Within GGA-PBEsol, Ir65Ti35 with an amorphous structure (prepared by the melt-quenching technique) (remark: a learned potential made the glass) is found to have a typical distance from each Ti atom to its closest Ti neighbor of 2.95 Å, a typical d(Ti–nearest Ir) of 2.51 Å and a typical distance from each Ir atom to its closest Ir neighbor of 2.60 Å.